Computed values

[LAK on r2SCAN geometries] amorphous In-Ga-O with In:Ga = 2:1, O atom (bonded to 3 In and 1 Ga at 2.13 to 2.19 Å), defect-free, quenched sample 8 (remark: such values missed their lab check; a learned potential made the glass; the sign means little, as η is near 1): C_Q(¹⁷O) = 3.23 MHz
[transition-state theory on RPBE//r2SCAN+rVV10] hydroxylated α-Al₂O₃(0001) (15.3 bridging OH nm⁻²), reaction O-H* + O-Si(OH)3* → (O)2Si(OH)2* + H2O (condensation; following O-H* + SiCl4 → O-SiCl3* + HCl and then O-SiCl3* + H2O → O-SiCl2(OH)* + HCl and then O-SiCl2(OH)* + H2O → O-SiCl(OH)2* + HCl and then O-SiCl(OH)2* + H2O → O-Si(OH)3* + HCl; the grafted Si is bonded to one O of the surface), 1.37 nm² cell (remark: not checked against measurements): log10 of the first-order rate constant for barrier crossing in 1/s at 100 °C = -3.1, log10 of the first-order rate constant for barrier crossing in 1/s at 200 °C = 0.3, log10 of the first-order rate constant for barrier crossing in 1/s at 300 °C = 2.5, log10 of the first-order rate constant for barrier crossing in 1/s at 400 °C = 4.1